{"formula": "AlB3N2Sb2", "sg": "P3m1, #156", "xc": "PBEsol", "density of states N(E) averaged over approximately EF ± 0.2 eV [states/eV per atom]": 0.155}